First-principles data

With r²SCAN on r²SCAN+rVV10 geometries, we obtain for a free-standing (100) film of 8 cation layers cut from tetragonal (P42/nmc) Hf0.5Zr0.5O2 (indexed on a 3.6 × 3.6 × 5.2 Å cell, Hf and Zr in alternate planes, with 4 H2O taken up on each face per 37 Å² cell) (remark: not checked against measurements; it may have no barrier to the lower form; only metastable) an energy relative to the bulk monoclinic (P21/c) phase and free H2O at 0 K of -37.8 meV per cation.